DFT results

[r²SCAN+D3(BJ)] scandium iodide (space group No. 176), P63 starting geometry: energy relative to the P63/m structure = 0.00 meV/atom